Computed values

PBEsol gives Mg5Zn2O7 (I4/mmm) a m_e* of 0.29 m_0.
HSE06 predicts that Sc2InAl2N5 (C2/m) (remark: doubtful: it includes the strain energy of another functional's geometry) has a total energy minus that of the Imm2 configuration in which 37% of pairs are unlike of -0.758 meV atom⁻¹.
PBEsol+D3(BJ)-ATM predicts that NbRuSr2O6 (I4/m, No. 87) (+1.5% isotropic strain within the (001) plane) has a calculated band gap E_g of 0.00 eV.
HSE06@PBE predicts that TaGaPb2N4 (P4mm, No. 99) (at p = 6 GPa) has a calculated band gap E_g of 1.00 eV.
r2SCAN+D3(BJ) gives Sn2Cu3Ag3 (Pm, No. 6) a cell volume per atom of 16.2 Å^3/atom.
PBEsol gives BaSrZr2O6 (P4/mmm) a cell volume per atom of 14.3 Å^3/atom.
PBEsol gives PtCo3Fe2 (Cmmm, No. 65) a cell volume per atom of 11.7 Å^3/atom.
PET-OMat-S (machine-learned potential) predicts that ordered Hf0.75Zr0.25N (Cmmm, No. 65) (uniaxial strain ε = +0.5% along [001]) has a strain-induced change in total energy of 0.281 meV atom⁻¹ and a uniaxial stress (+ tensile, − compressive) of 1.513 GPa.
LDA gives ordered WS1.25Se0.75 (P3m1, No. 156) a calculated band gap E_g of 0.40 eV.
LDA gives a two-dimensional crystal of SnZrS4 (biaxial strain ε_∥ = +0.5%) a strain-induced change in total energy of 0.523 meV atom⁻¹ and an avg. in-plane σ_2D (tension > 0) of 0.437 N/m.
PET-OMat-S (machine-learned potential) predicts that Ca2Na4CS2 (P4/mmm, No. 123) (remark: without LO-TO splitting) has a highest phonon wavenumber at q = 0 (without LO–TO splitting) of 351 1/cm.
PBEsol predicts that a two-dimensional crystal of GeSe has a valence band maximum below the vacuum level of 4.27 eV.
PBE predicts that MoHfLi2O6 (C2, No. 5) has a shortest Hf nearest-neighbour distance of 2.038 Å and a longest Hf bond length in the first coordination shell of 2.121 Å.
PBE predicts that SnGe2Si3N8 (Pm) (+2.4% biaxial strain in the (010) plane, other dimensions held) has a strain-induced change in total energy of 16.85 meV atom⁻¹ and an average in-plane stress (σ_xx + σ_yy)/2 (tensile > 0) of 8.970 GPa.
SevenNet-0 (machine-learned potential) predicts that Fe2PdPt (C2/m, No. 12) (remark: without LO-TO splitting) has a highest phonon wavenumber at q = 0 (without LO–TO splitting) of 234 1/cm.
PBE0@PBE gives ordered Ge0.5Si0.5O2 (Cmmm, No. 65) (uniaxial strain ε = +0.75% along [100]) a calculated lowest direct bandgap of 5.759 eV.
PBEsol gives RuIrCo2 (C2/m) (-1.6% uniaxial strain along [010]) a net spin moment of 0.62 Bohr magnetons per atom.
PBE gives Ni3FeYB (P6/mmm, No. 191) a cell volume per atom of 12.6 Å^3/atom.
rSCAN predicts that HgSnSeTe (Pmm2, No. 25) (uniaxial strain ε = +4.5% along [010]) has a mean density of states in a window of roughly ±0.2 eV centred on E_F of 0.203 states/eV per atom, a Fermi velocity averaged over the Fermi surface of 6.848 10⁵ m/s and a uniaxial stress (+ tensile, − compressive) of 3.060 GPa.
optB88-vdW predicts that Sn4C3Ge (P3m1) has a formation enthalpy of 0.78 eV atom⁻¹.
SevenNet-l3i5 (machine-learned potential) predicts that Mn4N (Pm-3m) has an incompressibility of 177 GPa.
LDA predicts that WZrSnTe6 (P3m1, No. 156) (remark: doubtful: it includes the strain energy of another functional's geometry) has a formation enthalpy of -0.21 eV atom⁻¹.
PBEsol predicts that cubic perovskite CdCsF3 (-1% isotropic strain within the (001) plane) has a lowest zone-center optical phonon frequency (negative if imaginary) of 79.28 1/cm.
PBEsol predicts that ZnCd2MnO4 (P3m1, No. 156) (at the lattice parameters of MgCd2ZnO4) has an average nearest-neighbour interatomic distance of 2.036 Å and a ⟨d⟩ from the Mn site to its 4 NNs of 2.009 Å.
GFN1-xTB (tight binding) gives hexagonal close-packed Ru (under +1.12% shear between [0001] and [1-100]) a strain-induced change in total energy of 0.745 meV atom⁻¹ and a shear stress τ of 1.502 GPa.
PBE gives Cd2RhMn (Fm-3m, No. 225) (at p = 3 GPa) a mean density of states in a window of roughly ±0.2 eV centred on E_F of 0.624 states/eV per atom, a Fermi velocity averaged over the Fermi surface of 4.574 10⁵ m/s, a degree of spin polarisation around E_F of -28.81 % and a largest local spin magnetic moment μ_spin of 3.678 Bohr magnetons.
AM05+U predicts that Sc2BiTiO6 (R32, No. 155) has a net spin moment of 0.08 Bohr magnetons per atom.
LDA predicts that ordered Sn0.1Ge0.9 (Imm2, No. 44) (uniaxial strain ε = +1.6% along [001]) has a cell volume per atom of 23.9 Å^3/atom.
LDA gives TaMo2CrN4 (P3m1) (remark: doubtful) a formation enthalpy of -1.22 eV atom⁻¹.
rVV10 gives δ′-NbN (P63/mmc) a mean density of states in a window of roughly ±0.2 eV centred on E_F of 0.205 states/eV per atom and a Fermi velocity averaged over the Fermi surface of 4.192 10⁵ m/s.
PBEsol predicts that ordered NdAl0.5Ga0.5O3 (R-3, No. 148) has a cell volume per atom of 10.9 Å^3/atom.
PBE gives SrAl2TiO6 (P4/mmm) (remark: doubtful) a mean clamped-ion dielectric constant of 10.00 and an orientationally averaged refractive index in the long-wavelength limit of 3.162.